Computed values

When Sc_Hf (site 2 of 4) in trigonal Hf4S5Se3 [P3m1] (1 in 12) is calculated with LDA (remark: doubtful), the net μ_spin per cell is 0.004 μB and the maximum spin magnetic moment on a single atom is 0.000 μB.
We ran MS1 on Cd_Tl (site 1 of 2) in tetragonal Tl6SBr4 [P4/mnc] (1 in 24) and found that its net μ_spin per cell is 0.996 μB and its maximum spin magnetic moment on a single atom is 0.243 μB.
We ran BLYP on Se_B in low-pressure magnesium boron nitride (1 in 8) and found that its net μ_spin per cell is 1 μB and its maximum spin magnetic moment on a single atom is 0.228 μB.
We ran N12 on Mn_Cu in tetragonal silver copper chloride (Ag3CuCl4) [I-42m] (1 in 4) (remark: doubtful: the moment doesn't fit the electron count, so bands are partly filled on this k-mesh) and found that its net μ_spin per cell is 4.79 μB and its maximum spin magnetic moment on a single atom is 4.158 μB.